DFT results

| crystal | system | functional | remark | result |
|---|---|---|---|---|
| aqueous reaction CH3C(O)OOH + H16OSi10 (SMILES O[SiH]1[SiH]2[SiH2][SiH]3[SiH2][SiH]([SiH2]2)[SiH2][SiH]1[SiH2]3) → CH3COOH + H16O2Si10 (SMILES O[SiH]1O[SiH]2[SiH2][SiH]3[SiH2][SiH]([SiH2]2)[SiH2][SiH]1[SiH2]3) | purely implicit solvation in pure water, undissociated molecules at 1 M | ωB97M-V/SMD//B3LYP-D4 | checked against only a few measurements | Gibbs energy of reaction at 25 °C -502.6 kJ/mol; electronic energy of reaction -510.3 kJ/mol |
| aq. reaction producing NH3 + SiCl(NH2)3 from HCl + Si(NH2)4 | purely implicit solvation in pure water, undissociated molecules at 1 M | PBE0-D3(BJ)/SMD//B3LYP-D4 | checked against only a few measurements | Gibbs energy of reaction at 25 °C -59.8 kJ/mol |
| aq. reaction producing H2 + Ge(OH)2(GeH3)2 from H2O + GeH(OH)(GeH3)2 | purely implicit solvation in pure water, undissociated molecules at 1 M | ωB97M-V/C-PCM//B3LYP-D4 | checked against only a few measurements | Gibbs energy of reaction at 25 °C -20.7 kJ/mol |
| aqueous reaction HOOCCOOH + Ga(OH)2(NHGa(OH)2(H2O))(H2O) → Ga(OH)2(OC(O)(C(O)(OH)))(H2O) + Ga(OH)2(NH2)(H2O) | purely implicit solvation in pure water, undissociated molecules at 1 M | LC-ωPBE-D3(BJ)/SMD//B3LYP-D4 | checked against only a few measurements | Gibbs energy of reaction at 25 °C -34.8 kJ/mol |
| reaction H3PO4 + Sn(OH)3(OSn(OH)3) → Sn(OH)3(OP(O)(OH)2) + Sn(OH)4 in aqueous solution | purely implicit solvation in pure water, undissociated molecules at 1 M | LC-ωPBE-D3(BJ)/SMD//B3LYP-D4 | checked against only a few measurements | Gibbs energy of reaction at 25 °C -17.3 kJ/mol |
| the aqueous reaction H2O2 + Ti(OH)3(OSi(OH)3) → Ti(OH)3(OOH) + Si(OH)4 | undissociated molecules at 1 mol/L in pure water, no explicit solvent | PBE0-D3(BJ)/SMD//B3LYP-D4 | checked against only a few measurements | Gibbs energy of reaction at 25 °C 5.3 kJ/mol |
| aq. reaction producing SiF3(NH2) + Si(OH)4 from NH3 + Si(OH)3(OSiF3) | purely implicit solvation in pure water, undissociated molecules at 1 M | DLPNO-CCSD(T)/CBS//B3LYP-D4 plus ωB97M-V/SMD solvation | checked against only a few measurements | Gibbs energy of reaction at 25 °C 34.6 kJ/mol |
| aq. reaction producing P(O)(OH)2(OGeH2OH) + SH(GeH3) from H3PO4 + S(GeH3)(GeH2OH) | purely implicit solvation in pure water, undissociated molecules at 1 M | PBE0-D3(BJ)/SMD//B3LYP-D4 | checked against only a few measurements | Gibbs energy of reaction at 25 °C 8.9 kJ/mol |
| aq. reaction producing SiF(OH)(SiH3)(OSiH3) + SiH4 from HF + Si(OH)(SiH3)2(OSiH3) | purely implicit solvation in pure water, undissociated molecules at 1 M | r2SCAN-D4/SMD//B3LYP-D4 | checked against only a few measurements; the continuum hydrates HF too weakly | Gibbs energy of reaction at 25 °C -159.2 kJ/mol |
| the aqueous reaction HF + SiH2(SiH3)2 → SiH2F(SiH3) + SiH4 | undissociated molecules at 1 mol/L in pure water, no explicit solvent | DLPNO-CCSD(T)/CBS//B3LYP-D4 plus ωB97M-V/SMD solvation | checked against only a few measurements; the continuum hydrates HF too weakly | Gibbs energy of reaction at 25 °C -98.3 kJ/mol |
| aq. reaction producing Si(OH)(NH2)3 + SiH3(OH) from Si(NH2)3(OSiH3) + H2O | purely implicit solvation in pure water, undissociated molecules at 1 M | DLPNO-CCSD(T)/CBS//B3LYP-D4 plus ωB97M-V/SMD solvation | checked against only a few measurements | Gibbs energy of reaction at 25 °C 8.6 kJ/mol |
| the aqueous reaction H2O2 + Si(OH)(SiH3)3 → Si(OH)(OOH)(SiH3)2 + SiH4 | undissociated molecules at 1 mol/L in pure water, no explicit solvent | DLPNO-CCSD(T)/CBS//B3LYP-D4 plus ωB97M-V/SMD solvation | checked against only a few measurements | Gibbs energy of reaction at 25 °C -79.0 kJ/mol |